Computed values

With r2SCAN, we obtain for TlLi3 [Fm-3m] an optical absorption per unit volume of a small spherical particle in water between 400 and 700 nm of 36 μm²/μm³ and an optical absorption per unit volume of a small spherical particle in water between 700 and 1350 nm of 1.9 μm²/μm³. Calculations on Ba2Ta6O21Se2 [C2/m] with r2SCAN + spin-orbit coupling yield a VB spin splitting of 0.00 meV, a k-linear spin-splitting coefficient of the valence band of 0.00 eV Å, a conduction-band spin splitting of 0.00 meV and a spin-splitting parameter α of the conduction band of 0.00 eV Å.